{"formula": "all-amorphous ZrO2-on-Al2O3 stack", "case": "Zr atom (bonded to 5 O at 2.05 to 2.14 Å; 2.5 Å from the defect's centre; 0.9 Å into the amorphous ZrO2 from the interface) at an O vacancy (charge -1; spin moment 1 μB; 1.9 Å into the amorphous ZrO2 from the interface) in a stack", "xc": "HSE06 ΔSCF", "remark": "atoms' shifts narrowly missed their lab check; one small model of the interface; the mean of any spin-split line", "Zr 3d chemical shift relative to the same atom in the absence of the defect [eV]": -2.18}
{"formula": "monoclinic ZrO2", "case": "substitutional N impurity at the O site next to a substitutional Al impurity at the Zr site, in its lowest form at each charge", "xc": "HSE06", "remark": "the supercell may bias an open shell's anisotropy; not checked against measurements", "CTL (+3/+2) referenced to the valence band edge, cell volume changed hydrostatically by -1.5% [eV]": 1.659, "CTL (+3/+2) referenced to the valence band edge, cell volume changed hydrostatically by +1.5% [eV]": 1.775, "(+3/+2) charge transition level above the VBM at -2% biaxial strain in the (001) plane [eV]": 1.768, "(+3/+2) charge transition level above the VBM at +2% biaxial strain in the (001) plane [eV]": 1.699, "ε(+3/+2) − E_VBM under [100] uniaxial stress at -1% strain [eV]": 1.756, "ε(+3/+2) − E_VBM under [100] uniaxial stress at +1% strain [eV]": 1.661}
{"formula": "amorphous In-Ga-O with In:Ga = 3:1", "case": "O atom (bonded to 1 In and 2 Ga; 2.84 Å from the defect) at an O vacancy with one H 3.6 Å away (charge -1; as H on metal; the missing O was bonded to 3 In and 1 Ga; the metals nearest to the vacant site are Ga at 1.3 Å, In at 1.7 Å, In at 2.6 Å, In at 2.6 Å and In at 3.7 Å)", "xc": "LAK on r2SCAN geometries", "remark": "such values missed their lab check; a learned potential made the glass; metals trap two of the electrons, and in HSE06 such forms are almost never as stable as charge +1", "¹⁷O C_Q [MHz]": 5.39}
{"formula": "hydroxylated α-cristobalite SiO2(101) (single silanols, 4.9 OH/nm²)", "case": "gain peak (mostly the antisymmetric C-H stretch of CH3 bonded to Al) in the infrared difference spectrum (after less before, reacting groups only, field normal to the surface, 20 cm-1 line width) of the step O-SiMe3* + AlMe3 → O-AlMe2* + SiMe4 (earlier: SiMe3(NMe2) binds at O-H and loses NMe2 as HNMe2), 1.6 nm² cell", "xc": "r2SCAN+rVV10", "remark": "not checked against measurements; the product may have lower forms", "infrared intensity per cell of a single line as high as the gain peak [km/mol]": 22}
{"formula": "free-standing (111) slab of polar orthorhombic (Pca21) ZrO2 with 6 cation layers", "case": "polar axis c, with 1 × (OH⁻ added on the positive face and H⁺ added on the negative face), doped with 1 Si for Zr per 46 Å² cell, dopants in the outermost cation layer at the polarization's negative face", "xc": "r2SCAN+rVV10", "remark": "not checked against measurements; includes a lasting rearrangement of the host; sensitive to the arrangement of H; the k-mesh can miss a band edge", "ionization energy I at the face with positive polarization charge [eV]": 6.52, "ionization potential of the negatively polarized surface [eV]": 6.87, "electron affinity χ of the positively poled surface [eV]": 2.72, "electron affinity χ of the negatively poled surface [eV]": 3.07, "computed band gap (counting any surface states) [eV]": 3.80}
{"formula": "In-Ga-Zn oxide (amorphous, 2:1:1 metal atomic ratio)", "case": "In atom (bonded to 6 O; 2.03 Å from the defect) at an O vacancy (charge +2; the missing O was bonded to 2 In and 1 Ga; nearest metals In at 2.0 Å, In at 2.3 Å, Ga at 2.5 Å, In at 3.1 Å and In at 3.4 Å)", "xc": "LAK on r2SCAN geometries", "remark": "such values missed their lab check, which had only other elements; a learned potential made the glass; includes a lasting rearrangement of the glass", "¹¹⁵In nuclear quadrupole coupling constant (C_Q) [MHz]": 285}
{"formula": "the aqueous cleavage of the Ge-H bond of GeH2(SiH3)-H (a cluster model of SiGe) by F⁻", "case": "3 further explicit waters, etchant at 1 mol/L, direct path with no adduct", "xc": "r2SCAN-D4/SMD//B3LYP-D4", "remark": "this method missed its lab check; ωB97M-V's barriers for Ge and SiGe are far above those from measured etch rates", "log10 of the pseudo-first-order Eyring rate constant per bond in s⁻¹ at 25 °C and 1 mol/L etchant": -13.8}
{"formula": "bare (01-12) facet of Cr2O3", "case": "reaction Cr* + MoF6(g) → [1 Mo in Cr's place, with 3 F adsorbed]* + CrF3(g) at a top Cr atom (originally bonded to 5 O), 1.32 nm² cell", "xc": "r2SCAN+rVV10", "remark": "not checked against measurements", "calculated reaction energy of the conversion reaction [eV]": -0.50}
{"formula": "amorphous Ga-Zn oxide (Ga:Zn = 1:1)", "case": "Ga atom (bonded to 4 O; 3.29 Å from the defect) at an O vacancy with one H 2.2 Å away (charge -1; as H on metal; the missing O was bonded to 1 Ga and 3 Zn; the metals nearest to the vacant site are Ga at 1.5 Å, Zn at 1.7 Å, Zn at 1.8 Å, Zn at 2.0 Å and Ga at 3.3 Å)", "xc": "r2SCAN", "remark": "such values missed their lab check; a learned potential made the glass; metals trap two of the electrons", "⁷¹Ga C_Q [MHz]": -24.8, "ηQ": 0.33}
{"formula": "In-Ga-Zn oxide (amorphous, 10:1:1 metal atomic ratio)", "case": "In atom (bonded to 5 O; 2.96 Å from the defect) at interstitial H (charge +1; as a hydroxyl; nearest metals Zn at 2.5 Å, In at 2.8 Å, In at 2.9 Å, In at 3.0 Å and In at 3.0 Å)", "xc": "r2SCAN", "remark": "not checked against measurements; a learned potential made the glass; the structure isn't a minimum in HSE06; includes a lasting rearrangement of the glass; without the cell's charged background, about 0.2 eV higher per unit of positive charge; with the core hole its sign may differ", "initial-state In 1s binding energy relative to the average for indium in the defect-free film [eV]": -0.20, "initial-state chemical shift of the In 1s XPS binding energy from the same atom's defect-free value [eV]": 0.10}
{"formula": "OH/4H-SiC(0001) (1 ML, Si on-top sites)", "case": "band of the Si-O stretch of OH bonded to Si (the lower in wavenumber of 2 such; 10 modes per cell) at the reacting site before the step O-H* + HfCl4 → O-HfCl3* + HCl, 1.0 nm² cell", "xc": "PBEsol", "remark": "not checked against measurements; an idealized termination; rough, from few k-points", "per-cell infrared absorption intensity summed over x and y in the surface plane [km/mol]": 240}
{"formula": "one Ca atom on a free-standing octahedral (1T) PtS2 monolayer missing one S atom from its upper face", "xc": "r2SCAN+rVV10", "remark": "not checked against measurements; assumes that the spin changes freely", "Eb(top→bottom) through the sheet, referenced to the landing site [eV]": 2.52, "Ea for penetration of the sheet from below, from the landing site [eV]": 2.65}
{"formula": "MoSe2, 5 layers, stacked AbA BcB CaC BcB AbA", "case": "sites lettered from the bottom, anions in capitals", "xc": "HSE06-D3(BJ) on r2SCAN+rVV10 geometries", "remark": "not checked against measurements", "out-of-plane potential difference (top minus bottom, in vacuum) [mV]": 0.0, "2D electric polarization along the upward surface normal [pC/m]": 0.000}
{"formula": "GaN(0001) with 0.75 ML Cl (three per four top-layer Ga atoms)", "case": "recoil ejection of Cl from the surface, kick along the outward normal to the Cl atom, which has 1 Cl-Ga bond to the surface and is outermost, 1.05 nm² cell at 0 K", "xc": "HSE06 on r2SCAN geometries", "remark": "not checked against measurements", "rigid dissociation energy for loss of neutral Cl (no atoms relaxed) [eV]": 4.24}
{"formula": "P-4m2 InAlP2 with 3.4×10²⁰ Be atoms/cm³ occupying 3.12% of the In positions", "case": "ordered alloy, periodic array of neutral dopants, at the undoped r2SCAN lattice", "xc": "r2SCAN", "remark": "not checked against measurements", "mean linear strain ε_lin if the fixed-cell constraint were released [%]": -0.244, "c-axis lattice strain upon cell relaxation [%]": -0.115, "strain normal to the c axis if the cell were allowed to relax [%]": -0.308, "doping-induced linear strain coefficient β (ε = βN) [Å3]": -7.17, "computed lattice-strain contribution to the doping-induced band gap change [eV]": -0.019}
{"formula": "N2H4 adsorbed on Mo(321) with an Cl precoverage of 7.2 nm⁻²", "case": "1.11 nm² cell", "xc": "RPBE//rev-vdW-DF2", "remark": "the same calculation in rev-vdW-DF2 missed its lab check on clean surfaces", "E_ads (negative if bound) [eV]": -0.79, "ΔE_ads relative to the clean surface (positive = weaker adsorption) [eV]": 0.34}